Simulation summary

Crystal; Space group; Functional; Result
alpha-lithium aluminate; -; PBEsol, with the gap widened to HSE06's; "electronic permittivity with the gap widened to HSE06's 2.8; static permittivity with the gap widened to HSE06's 10.9"
ordered AlSb₀.₁₂₅As₀.₈₇₅; F4̄3m, cubic; DD-RSH-CAM with spin-orbit coupling; calculated band gap 1.64 eV
Ba3 Fe2 O9 Te1; P6₃mc, hexagonal; r2SCAN+U; volume 13.8 Å³ per atom
Mg2 Ni1 O3; C2/m, monoclinic; Boltzmann equation in r2SCAN+U; mean width of the phonons, as a share of their frequency, at 300 K by the Boltzmann equation in r2SCAN+U 0.96 %